formula & system & theory & remark & result \\
\hline
wurtzite-structure (B4) CoO(0001) with 5.7 bridging OH per nm², standing in for the native oxide of cobalt & reaction MoCl5 → MoCl4* + Cl*, surface cell area 1.40 nm², p = 10 Pa & transition-state theory on rev-vdW-DF2//r2SCAN+rVV10 & this method missed its lab check on sticking probabilities; a higher saddle may lie on the way; a lower path may exist; includes a rearrangement of the surface; other bonds change too; this method nearly closes the oxide's gap & Arrhenius activation energy for reaction from the adsorbed state (250 °C) 0.34 eV; log10[k(250 °C)/s⁻¹] for the adsorbed precursor state reacting 9.5; log10 of the gross forward rate per site in s⁻¹ at 250 °C, not corrected for the reverse reaction 4.1 \\
methylated amorphous SiO$_2$ as a model for SiOCH, with 2.8 Si–CH$_3$ nm⁻² and 1.4 OH nm⁻² & reaction [CO2]H* + RuO4 → [CO2]ORuO2(OH)* at a full inhibitor layer of HCOOH (bound by HCOOH + OH* → CHO2* + H2O; 1.4 per nm²), surface cell area 1.45 nm², p = 10 Pa & transition-state theory on rev-vdW-DF2//r2SCAN+rVV10 & not checked against measurements; one patch of a glass that a learned potential made; the slab may have a lower form; with estimated vibrations & Arrhenius activation energy for reaction from the adsorbed state (250 °C) 0.64 eV; log10[k(250 °C)/s⁻¹] for the adsorbed precursor state reacting 5.7; log10(k$_{rev}$/s⁻¹) at 250 °C -3.4; base-10 logarithm of the reactive sticking coefficient, 250 °C -7.0 \\
bare W(110) & reaction MoCl5 → MoCl4* + Cl* at a full inhibitor layer of (dimethylamino)dimethyl(octyl)silane (bound by SiMe2(nOct)(NMe2) → SiC11H26N* + CH3*; 1.3 per nm²), less one molecule per cell,, 1.48 nm² cell, gas at 10 Pa & transition-state theory on optB88-vdW//r2SCAN+rVV10 & not checked against measurements; from a constrained structure, not a true saddle; other bonds change too; the inhibitors move aside, over an unknown barrier; with estimated vibrations & Arrhenius activation energy for reaction from the adsorbed state (400 °C) 0.64 eV; log10[k(400 °C)/s⁻¹] for the adsorbed precursor state reacting 8.4; log10(k$_{rev}$/s⁻¹) at 400 °C 7.3; log10 of the gross forward rate per site in s⁻¹ at 400 °C, not corrected for the reverse reaction 4.1 \\
a-Al$_2$O$_3$ with a surface OH coverage of 7.2 per nm² & reaction OH* + PhPO3H2 → C6H6O3P* + H2O (PhPO3H2 = phenylphosphonic acid), surface cell area 1.11 nm², p = 10 Pa & transition-state theory on r2SCAN+rVV10 & this method missed its lab check on sticking probabilities; includes a surface proton's move; one patch of a glass that a learned potential made; the slab has a lower form; with estimated vibrations & Arrhenius activation energy for reaction from the adsorbed state (250 °C) 0.57 eV; log10 of the prefactor of the reaction from the adsorbed state in s⁻¹ at 250 °C 14.3; log10[k(250 °C)/s⁻¹] for the adsorbed precursor state reacting 8.8 \\
bare (0001) face of cobalt & reaction Ru(EtCp)2 → C14H17Ru* + H* (by C-H scission; Ru(EtCp)2 = bis(ethylcyclopentadienyl)ruthenium) at a full inhibitor layer of aniline (bound by aniline → C6H6N* + ½ H2; 2.0 per nm²), less one molecule per cell,, surface cell area 1.47 nm², p = 10 Pa & transition-state theory on rev-vdW-DF2//r2SCAN+rVV10 & not checked against measurements; an unconfirmed saddle; with estimated vibrations & Arrhenius activation energy for reaction from the adsorbed state (250 °C) 0.15 eV; log10[k(250 °C)/s⁻¹] for the adsorbed precursor state reacting 11.7; log10(k$_{rev}$/s⁻¹) at 250 °C 5.1; base-10 logarithm of the reactive sticking coefficient, 250 °C -0.1 \\
amorphous Si$_3$N$_4$ film surface with NH$_2$ and NH site densities of 4.3 and 4.3 nm⁻², respectively & reaction APTES → SiC9H23NO3* (in which the surface's N-Si bond parts; APTES = (3-aminopropyl)triethoxysilane), surface cell area 1.16 nm², p = 10 Pa & transition-state theory on optB88-vdW//r2SCAN+rVV10 & r2SCAN+rVV10 missed its lab check on sticking probabilities; crowded by its periodic images; its edge-sharing tetrahedra may be unusually reactive; one patch of a glass that a learned potential made; the slab has a lower form; with estimated vibrations & Arrhenius activation energy for reaction from the adsorbed state (250 °C) 1.54 eV; log10[k(250 °C)/s⁻¹] for the adsorbed precursor state reacting -0.3; log10 of the gross forward rate per site in s⁻¹ at 250 °C, not corrected for the reverse reaction -3.0 \\
a-HfO$_2$ with a surface OH coverage of 6.7 per nm² & reaction O-H* + HfCp(OMe)3 → O-Hf(C5H5)(OMe)2* + MeOH (HfCp(OMe)3 = (cyclopentadienyl)trimethoxohafnium), surface cell area 1.19 nm², p = 10 Pa & transition-state theory on ωB97M-V//r2SCAN+rVV10 & r2SCAN+rVV10 missed its lab check on sticking probabilities; one patch of a glass that a learned potential made & Arrhenius activation energy for reaction from the adsorbed state (250 °C) 0.89 eV; log10[k(250 °C)/s⁻¹] for the adsorbed precursor state reacting 5.2; base-10 logarithm of the reactive sticking coefficient, 250 °C 0.0 \\
bare (0001) face of ruthenium & reaction PhNMe2 → C8H10N* + H* (by C-H scission; PhNMe2 = N,N-dimethylaniline), surface cell area 1.01 nm², p = 10 Pa & transition-state theory on optB88-vdW//r2SCAN+rVV10 & r2SCAN+rVV10 missed its lab check on sticking probabilities & Arrhenius activation energy for reaction from the adsorbed state (250 °C) 0.70 eV; log10[k(250 °C)/s⁻¹] for the adsorbed precursor state reacting 6.2; log10(k$_{rev}$/s⁻¹) at 250 °C 4.3; base-10 logarithm of the reactive sticking coefficient, 250 °C 0.0 \\
amorphous TiO2 with 4.1 OH per nm² & reaction O-H* + Ti(NMe2)4 → O-Ti(NMe2)3* + HNMe2 (Ti(NMe2)4 = tetrakis(dimethylamido)titanium) at a full inhibitor layer of aniline (bound by aniline + OH* → C6H6N* + H2O; 2.7 per nm²), 1.46 nm² cell, gas at 10 Pa & transition-state theory on HSE06-D3(BJ)//r2SCAN+rVV10 & not checked against measurements; one patch of a glass that a learned potential made; the top may be a constrained point on the way into the layer; with estimated vibrations & Arrhenius activation energy for reaction from the adsorbed state (250 °C) 0.63 eV; log10[k(250 °C)/s⁻¹] for the adsorbed precursor state reacting 2.0; base-10 logarithm of the reactive sticking coefficient, 250 °C -5.3 \\
hydroxylated m-ZrO$_2$($\bar{1}$11) slab carrying 4.5 bridging OH per nm² & reaction O-H* + Hf(NMe2)4 → O-Hf(NMe2)3* + HNMe2 (Hf(NMe2)4 = tetrakis(dimethylamido)hafnium) at a full inhibitor layer of (dimethylamino)trimethylsilane (bound by SiMe3(NMe2) + H* → SiC3H9* + C2H7N; 3.0 per nm²), less one molecule per cell,, surface cell area 1.33 nm², p = 10 Pa & transition-state theory on HSE06-D3(BJ)//r2SCAN+rVV10 & not checked against measurements; with estimated vibrations & Arrhenius activation energy for reaction from the adsorbed state (250 °C) 0.44 eV; log10[k(250 °C)/s⁻¹] for the adsorbed precursor state reacting 8.8; log10(k$_{rev}$/s⁻¹) at 250 °C 9.1; base-10 logarithm of the reactive sticking coefficient, 250 °C -4.9 \\
clean TiN(100) surface & reaction [C2H6N]* + Ru(EtCp)(dmpd) → dmpd* + [C2H6N]Ru(EtCp) (Ru(EtCp)(dmpd) = (2,4-dimethylpentadienyl)(ethylcyclopentadienyl)ruthenium) at a full inhibitor layer of bis(dimethylamino)dimethylsilane (bound by SiMe2(NMe2)2 → SiC4H12N* + C2H6N*; 1.1 per nm²), surface cell area 1.78 nm², p = 10 Pa & transition-state theory on rev-vdW-DF2//r2SCAN+rVV10 & not checked against measurements; a higher saddle may lie on the way; a structure isn't fully relaxed; an upper limit; from a constrained structure, not a true saddle; its electronic state is in doubt; the true top may be higher; with estimated vibrations & Arrhenius activation energy for reaction from the adsorbed state (250 °C) 3.89 eV; log10[k(250 °C)/s⁻¹] for the adsorbed precursor state reacting -23.9 \\
bare TiSi$_2$(001) in the C54 phase & reaction [C4H9S]* + Ru(tmm)(CO)3 → [C4H9S]Ru(tmm)(CO)2* + CO (Ru(tmm)(CO)3 = tricarbonyl(trimethylenemethane)ruthenium) at a full inhibitor layer of butanethiol (bound by BuSH → C4H9S* + H*; 5.1 per nm²), less one molecule per cell,, surface cell area 1.57 nm², p = 10 Pa & transition-state theory on r2SCAN+rVV10 & not checked against measurements; a higher saddle may lie on the way; an unconfirmed saddle; the slab has a lower form; with estimated vibrations & Arrhenius activation energy for reaction from the adsorbed state (250 °C) 1.92 eV; log10 of the prefactor of the reaction from the adsorbed state in s⁻¹ at 250 °C 11.4; log10[k(250 °C)/s⁻¹] for the adsorbed precursor state reacting -7.0; base-10 logarithm of the reactive sticking coefficient, 250 °C -20.0 \\